LiNi2(PO4)2 in Amm2 by DFT (r2SCAN) => heat of formation -2.0 eV per atom
CsLiAu2S2 in Cmme by DFT (PBEsol) => heat of formation -0.7 eV per atom
W2NiC2 in I4/mmm by DFT (r2SCAN) => heat of formation 0.2 eV per atom
Sr2PbI6 in R-3m by r2SCAN+rVV10 => heat of formation -1.5 eV per atom